HSE06+D3(BJ) gives a sheet of Zr2SSeTe2 (Pm) (3 layers) an ionization energy of 5.1 eV.